Computed values

W3Rh5 (#38), niobium-on-tungsten substitution (Nb_{W}) (site 1 of 3), substitution level 1/12 by r²SCAN+SOC (remark: doubtful: it includes the strain energy of another functional's geometry) → substitutional energy -0.86 eV
Nb5SnGe2 (#69) by PBEsol → density of states within about 0.4 eV of the Fermi energy 0.458 states/eV per atom
Y4Zr3O12 (#2) by PBEsol → V/N 13.0 A^3/atom
Ir3Pt (#123), nickel-on-platinum substitution (Ni_{Pt}), substitution level 1/8 by LDA → density of states within about 0.4 eV of the Fermi energy 1.093 states/eV per atom
ScInGa2O6 (#8), nitrogen-on-oxygen substitution (N_{O}) (next to 3 Ga), substitution level 1/18 by DD-r²SCANH → calculated widest gap in the density of states around E_F 4.535 eV, calculated energy separation between the highest filled and lowest empty states 4.535 eV, total magnetic moment per cell 1 μ_B, highest spin magnetic moment among all atomic sites 0.760 μ_B
RhPtSi (#216), iron-on-platinum substitution (Fe_{Pt}), substitution level 1/8 by HISS → density of states within about 0.4 eV of the Fermi energy 0.240 states/eV per atom, spin polarization ratio near the Fermi energy -12.04 %, total magnetic moment per cell 3.441 μ_B, highest spin magnetic moment among all atomic sites 3.205 μ_B
Sr3Rh4Zn2, (001) film, about 8 Å thick (on the ordered crystal's own axes), with Pd for the outermost Rh by PBEsol (remark: doubtful) → density of states within about 0.2 eV of the Fermi energy 0.749 states/eV per atom
La2Mo2O7 (#141), chlorine-on-oxygen substitution (Cl_{O}) (next to 2 Mo), substitution level 1/28 by PBEsol → density of states within about 0.4 eV of the Fermi energy 0.296 states/eV per atom, spin polarization ratio near the Fermi energy 66.27 %, total magnetic moment per cell 16.98 μ_B, highest spin magnetic moment among all atomic sites 1.330 μ_B
MgScRhPt (F-43m), (110) surface, 4.5 Å film by r2SCAN → surface energy σ 1.49 J/m^2
Ca2NiCuSn4 (010) (#38), d_slab = 10.9 Å by r2SCAN → surface energy σ 0.74 J/m^2
La8Al2Ge (001) (#12), d_slab = 13.4 Å by PBEsol → work function Φ 2.85 eV
BaSrSi (100) (#62), d_slab = 4.2 Å by HISS+SOC → calculated lowest direct bandgap 0.619 eV